DFT-PBEsol run on bcc-Mo bicrystal, asymmetric Σ23 (5 -14 3)/(-5 -13 6), 40.5°, with O interstitial at the boundary, site ranked 3 of 86 from the most stable by a learned potential, 0.66 solute atoms per nm² (remark: not checked against measurements) finished: solute energy relative to that at its most favourable site in bulk Mo (negative values indicate a segregation tendency) = -2.45 eV